Computed values

| crystal | symmetry | functional | remark | enthalpy of mixing ΔH<sub>mix</sub> from the Fddd end members Ca<sub>2</sub>GeS<sub>4</sub> and Sr<sub>2</sub>GeS<sub>4</sub> [meV per atom] |
|---|---|---|---|---|
| Ca<sub>3</sub>Ge<sub>2</sub>S<sub>8</sub>Sr | C2 | HSE06 | - | 2.622 |
| Sr3CaGe2S8 | C2 | LDA | doubtful: it includes the strain energy of another functional's geometry | 1.711 |